1. BaCaAu2Ga2 in P-3m1, No. 164: r2SCAN meta-GGA Ba 5p orbital occupancy per atom 6.0, barium 5p band centre (filled states only, Fermi level at zero) -13.87 eV, Au 5d orbital occupancy per atom 9.7, gold 5d band centre (filled states only, Fermi level at zero) -4.71 eV, Ga 4s orbital occupancy per atom 1.6, gallium 4s band centre (filled states only, Fermi level at zero) -6.06 eV
2. TbRu2CP in Cmcm, No. 63: r2SCAN meta-GGA Tb 5d orbital occupancy per atom 2.1, Ru 4d orbital occupancy per atom 7.2, ruthenium 4d band centre (filled states only, Fermi level at zero) -3.31 eV, C 2p orbital occupancy per atom 3.0, carbon 2p band centre (filled states only, Fermi level at zero) -4.65 eV, P 3p orbital occupancy per atom 3.5